Calculated properties

r²SCAN+D3(BJ)-ATM run on Sc₄Ga₂O (I4/mmm) finished: mean atomic volume = 18.3 A^3/atom
DFT (r2SCAN) run on Pt₂S₃Se, Bi substituting for Pt (Bi_Pt) (site 3 of 3) in a sheet, substitution level 1/12 finished: electron work function = 5.28 eV
DFT (PBEsol) run on Ta₂Ti₃C₅ (R3̄m), neutral Ti vacancy defect (Vac_Ti) (site 2 of 2), 40-atom supercell, elemental reference states finished: defect formation enthalpy ΔHf = 7.93 eV
hybrid DFT (HSE06) run on Sn₂GeSi (I4̄2d), neutral Si on the Ge site (Si_Ge), 32-atom supercell, elemental reference states (remark: doubtful: it includes the strain energy of another functional's geometry) finished: defect formation enthalpy ΔHf = 0.24 eV
AM05 run on Cr₂Ti₃Hf₂N₇ (R3m) finished: N(E) within ~0.4 eV of EF = 0.375 states/eV per atom, spin polarization near EF = -6.00 %, largest on-site spin moment = 2.197 Bohr magnetons
WC run on Ga₃AlP₃As (Pmm2), (100)-oriented surface, 9.7-Å-thick slab finished: CBM depth below vacuum = 4.39 eV
DFT (LDA) run on CsAg₃Se₂ (C2/m) finished: theoretical energy band gap = 0.00 eV
DFT (r2SCAN) run on Ga₂AlNP₂ (Cm), neutral native Ga interstitial (Gaᵢ), 36-atom supercell, elemental reference states (remark: doubtful: it includes the strain energy of another functional's geometry) finished: defect formation enthalpy ΔHf = 1.60 eV
hybrid DFT (HSE06) run on rocksalt ZnO (Fm3̄m), Rh substituting for Zn (Rh_Zn), substitution level 1/16 (remark: doubtful: it includes the strain energy of another functional's geometry) finished: energy of substitution = 3.31 eV
DFT (r2SCAN) run on YSc₆InN₈ (R3m), neutral Sc vacancy defect (Vac_Sc) (site 5 of 6), supercell size: 48 atoms finished: average nearest-neighbor outward relaxation at the defect site = 0.163 Å, largest atomic shift in the host crystal = 0.175 Å
hybrid DFT (HSE06) run on CuClI (P1̄), (100)-oriented surface, 12.0-Å-thick slab finished: electron work function = 6.63 eV
r²SCAN+D3(BJ)-ATM run on SrRh₂O₆ (P3̄1m), (112̄0)-oriented surface, 7.8-Å-thick slab finished: electron work function = 5.78 eV
r²SCAN+SOC run on Ti₅Ga₂N₃ (R3̄m), neutral Ti vacancy defect (Vac_Ti) (site 3 of 3), supercell size: 40 atoms finished: N(E) within ~0.4 eV of EF = 0.405 states/eV per atom
DFT (r2SCAN) run on Tl₂VF₆ (Fm3̄m), neutral Tl on the vanadium site (Tl_V), 36-atom supercell, elemental reference states (remark: doubtful: the reference from which the result counts may be unsound) finished: defect formation enthalpy ΔHf = 5.67 eV
DFT (PBEsol) run on GdNbO4 (C2/c), (110) surface, 14.4 Å film finished: CBM depth below vacuum = 2.37 eV
DFT (r2SCAN) run on Hg2V2O7 (C2/m) finished: median optical transition energy = 5.648 eV
DFT (LDA) run on ZrNi₅Si (P4/mmm), neutral native Si interstitial (Siᵢ), supercell size: 28 atoms finished: N(E) within ~0.4 eV of EF = 0.455 states/eV per atom
DFT (r2SCAN) run on Nb₅Se₄ (I4/m), (101)-oriented surface, 9.7-Å-thick slab finished: average nearest-neighbor distance = 2.611 Å, separation of the film's two opposite outermost atomic planes = 8.529 Å, minimum interatomic distance = 2.499 Å
SevenNet-l3i5 (machine-learned potential) run on Ca₆NiSb₂ (P6̄2m), (101̄0)-oriented surface, 14.2-Å-thick slab finished: surface energy γ = 0.37 J/m2
HSE12 run on Sr₂UCu₂S₅ (C2/m), (010)-oriented surface, 3.9-Å-thick slab finished: VBM depth below vacuum = 5.09 eV
r²SCAN+SOC run on Sc₉Bi₃C₂N (P3̄m1) finished: mean atomic volume = 18.6 A^3/atom
MACE-MPA-0 (machine-learned potential) run on Al₂SnTe (I4̄2d) finished: G_Hill = 17.03 GPa, Hill Young's modulus EH = 45.43 GPa, elastic constant C11 = 61.43 GPa, elastic constant C12 = 39.24 GPa, elastic constant C13 = 36.88 GPa, elastic constant C33 = 60.71 GPa
PBEsol+DMFT run on ZrIrFe (Imma) finished: largest persistent d-electron local moment in the paramagnet = 1.449 Bohr magnetons, largest instantaneous d-electron local moment = 2.224 Bohr magnetons, quasiparticle mass enhancement 1/Z = 2.929
hybrid DFT (HSE06) run on RhNbO4, (001) film, about 13 Å thick (on the ordered crystal's own axes), with S for the outermost O finished: theoretical energy band gap = 1.07 eV
hybrid DFT (HSE06) run on Mg₂GeO₄ (Pbam), (010)-oriented surface, 9.0-Å-thick slab finished: theoretical min. direct gap = 5.066 eV [experiment: Mg2GeO4 (spinel, Fd-3m): optical gap = 5.1 eV (film, spectroscopic ellipsometry)]
DFT (LDA) run on CdHgSTe (R3m), neutral Te vacancy defect (Vac_Te) (next to 3 Cd and 1 Hg), supercell size: 32 atoms finished: theoretical gap between the highest occupied and lowest unoccupied levels = 0.000 eV
r²SCAN+rVV10 run on L12 VRh₃, Cr substituting for Rh (Cr_Rh), substitution level 1/24 finished: N(E) within ~0.4 eV of EF = 0.680 states/eV per atom, spin polarization near EF = -5.52 %, total magnetic moment per cell = 1.788 Bohr magnetons, largest on-site spin moment = 2.543 Bohr magnetons
HISS run on Pb₇S₅Se₂ (P1̄), (110)-oriented surface, 8.2-Å-thick slab finished: CBM depth below vacuum = 3.42 eV
DFT (PBEsol) run on BaO₂ (Cmce), neutral O vacancy defect (Vac_O) (site 2 of 2), in the oxygen-rich limit, using a cell of 24 atoms finished: defect formation enthalpy ΔHf = 0.95 eV
hybrid DFT (HSE06) run on RbMgBi (P4/nmm), (100)-oriented surface, 7.4-Å-thick slab finished: theoretical min. direct gap = 0.806 eV
MACE-MPA-0 (machine-learned potential) run on Zr₃Ti₃GaBi₂ (P6̄2m) finished: mean atomic volume = 20.8 A^3/atom
HISS run on FrRuF6 (R-3m), (11-20) surface, 8.1 Å film (remark: doubtful: it includes the strain energy of another functional's geometry) finished: surface energy γ = 0.07 J/m2